Computed values

[DFT (r2SCAN)] stannite Cu₂HgSnSe₄, Pt-on-Cu substitution (Pt_Cu), 1 in 8: unit-cell parameter a = 5.851 angstrom, lattice parameter c = 11.63 angstrom, ⟨d_NN⟩ (dopant site, 4-fold coordination) = 2.469 angstrom, ΔV_atom/V_atom = 0.827 %